Computed values

At the rVV10 level, AsSeBr [P21/m, monoclinic] (remark: without LO-TO splitting) shows a highest zone-center phonon frequency of 237 cm-1.
According to MACE-MPA-0 (machine-learned potential), Sc2NbAlC [P4/mmm, tetragonal] (remark: without LO-TO splitting) has a highest zone-center phonon frequency of 399 cm-1.
According to r²SCAN+D4, SrThCl6 [R-3, rhombohedral] ([11-20]–[0001] shear strain: +0.75%) (remark: without LO-TO splitting) has a highest zone-center phonon frequency of 304 cm-1.
At the r²SCAN level, AuAg [R-3m, rhombohedral] (remark: without LO-TO splitting) shows a highest zone-center phonon frequency of 163 cm-1.
According to GGA-PBEsol, Sc2CuAuC [P4/mmm] (at 4 GPa) (remark: without LO-TO splitting) has a highest zone-center phonon frequency of 758 cm-1.
At the rVV10 level, Ti3Se5Te [P3m1] (remark: without LO-TO splitting) shows a highest zone-center phonon frequency of 296 cm-1.
At the r²SCAN level, Ta2V5 [I4/mmm, tetragonal] (remark: without LO-TO splitting) shows a highest zone-center phonon frequency of 272 cm-1.
At the DFT-LDA level, GaBiSe4 [Cmmm, orthorhombic] (remark: without LO-TO splitting) shows a highest zone-center phonon frequency of 193 cm-1.
According to GGA-PBEsol, Cu3Si [Pm-3m, cubic] (remark: without LO-TO splitting) has a highest zone-center phonon frequency of 281 cm-1.
According to r²SCAN, ZrNi5 [Cmmm, orthorhombic] (+0.8% [010] uniaxial strain) (remark: without LO-TO splitting) has a highest zone-center phonon frequency of 261 cm-1.
According to HSE, Zn2HgAsI3 [Pm, monoclinic] (ε_biax = +2.4% in the (010) plane, all other strains zero) (remark: without LO-TO splitting) has a highest zone-center phonon frequency of 252 cm-1.
At the GGA-PBEsol level, Au2PdCuIn2 [P-4m2, tetragonal] (remark: without LO-TO splitting) shows a highest zone-center phonon frequency of 176 cm-1.